Task: estimate the ωB97M-V//ωB97X-D3(BJ) result for OsS3⁻(g) → OsS2⁻(g) + S(g) (remark: not checked against measurements; includes a large, rough spin-orbit shift).
Answer: dissociation energy at 0 K 4.35 eV

Task: estimate the ωB97M-V//ωB97X-D3(BJ) result for the gas-phase dissociation Ru(chd)(CO)2⁻ → Ru(CO)2⁻ + chd (chd: 1,3-cyclohexadiene) (remark: not checked against measurements).
Answer: dissociation energy at 0 K 2.64 eV

Q: What does ωB97M-V//ωB97X-D3(BJ) give for the gas-phase dissociation BF2I⁻ → BFI⁻ + F (remark: not checked against measurements)?
A: The dissociation energy at 0 K is 5.29 eV.

Task: estimate the ωB97M-V//ωB97X-D3(BJ) result for the gas-phase dissociation Ru(C6H6)(cod)⁻ → Ru(C6H6)⁻ + cod (cod: 1,5-cyclooctadiene) (remark: not checked against measurements; the ion is at best metastable).
Answer: dissociation energy at 0 K 2.76 eV

Q: What does ωB97M-V//ωB97X-D3(BJ) give for the breakup of the free negative ion TaO2Br⁻ into TaO2 and Br⁻ fragments (remark: not checked against measurements)?
A: The dissociation energy at 0 K is 3.49 eV.

Q: What does ωB97M-V//ωB97X-D3(BJ) give for the gas-phase dissociation C5Me5H⁺ → C9H13⁺ (SMILES CC1=C(C)C(C)=C(C)[CH]1) + CH3 (parent molecule: pentamethylcyclopentadiene) (remark: not checked against measurements; a ground state's spin is unsure)?
A: The dissociation energy at 0 K is 3.00 eV.

Task: estimate the ωB97M-V//ωB97X-D3(BJ) result for the gas-phase dissociation GeHEt⁻ → GeH⁻ + C2H5 (remark: not checked against measurements).
Answer: dissociation energy at 0 K 2.21 eV

Task: estimate the ωB97M-V//ωB97X-D3(BJ) result for the reaction WClBr4⁺(g) → WClBr3(g) + Br⁺(g) (remark: not checked against measurements; far from the other functionals).
Answer: dissociation energy at 0 K 4.97 eV

Task: estimate the ωB97M-V//ωB97X-D3(BJ) result for the gas-phase dissociation MoO2Cl(NMe2)⁻ → MoOCl(NMe2) + O⁻ (remark: not checked against measurements; a ground state's spin is unsure).
Answer: dissociation energy at 0 K 6.61 eV

Q: What does ωB97M-V//ωB97X-D3(BJ) give for the gas-phase dissociation InHF2⁺ (rearranged) → InF2⁺ + H (remark: not checked against measurements)?
A: The dissociation energy at 0 K is 3.01 eV.

Task: estimate the ωB97M-V//ωB97X-D3(BJ) result for the reaction HfOF2⁺(g) → HfOF(g) + F⁺(g) (remark: not checked against measurements).
Answer: dissociation energy at 0 K 13.63 eV

Q: What does ωB97M-V//ωB97X-D3(BJ) give for the gas-phase dissociation PtMe(cod)⁻ (rearranged) → Pt(cod) + CH3⁻ (cod: 1,5-cyclooctadiene) (remark: not checked against measurements)?
A: The dissociation energy at 0 K is 3.87 eV.

Q: What does ωB97M-V//ωB97X-D3(BJ) give for the gas-phase dissociation WO(NMe2)⁻ → WO⁻ + NMe2 (remark: not checked against measurements; a ground state's spin is unsure)?
A: The dissociation energy at 0 K is 3.68 eV.

Task: estimate the ωB97M-V//ωB97X-D3(BJ) result for the gas-phase dissociation Mo(iPrCp)2H2⁻ → Mo(iPrCp)H2⁻ + iPrCp (remark: not checked against measurements; the double hybrid and the other functionals disagree; a ground state's spin is unsure; the ion is at best metastable).
Answer: dissociation energy at 0 K 3.44 eV

Task: estimate the ωB97M-V//ωB97X-D3(BJ) result for the gas-phase dissociation Mo(O)MeCl⁻ → MoOCl⁻ + CH3 (remark: not checked against measurements; a ground state's spin is unsure).
Answer: dissociation energy at 0 K 2.93 eV

Q: What does ωB97M-V//ωB97X-D3(BJ) give for the breakup of the free negative ion SiH2(CF3)⁻ into SiH(CF3) and H⁻ fragments (remark: not checked against measurements)?
A: The dissociation energy at 0 K is 4.24 eV.